Calculated properties

compound & symmetry & system & method & result \\
\hline
ZnBeSe$_{2}$ & I$\bar{4}$2d & shear strain of +3% between the [110] and [001] directions & r2SCAN & mean distance to the nearest neighbour 2.285 Å; shortest distance from Zn to its first shell of neighbours 2.435 Å; longest distance from Zn to its first shell of neighbours 2.455 Å \\
Ga$_{3}$PSb$_{2}$ & P3m1 & shear strain of +3% between the [0001] and [11$\bar{2}$0] directions & r2SCAN & mean distance to the nearest neighbour 2.498 Å; shortest distance from P to its first shell of neighbours 2.361 Å; longest distance from P to its first shell of neighbours 2.523 Å \\